| formula | symmetry | system | method | result |
|---|---|---|---|---|
| rhombohedral GeSb2Te4 | R-3m, No. 166 | neutral V_Sb defect, 28-atom host supercell | PBEsol | density of states within about 0.4 eV of the Fermi level 0.488 states/eV per atom |
| cubic Na3SbO4 | P-43n, No. 218 | Ge_Sb defect, 1-in-4 replacement | PBE | net spin moment of the cell 1 μB; largest spin moment on one atom 0.244 μB |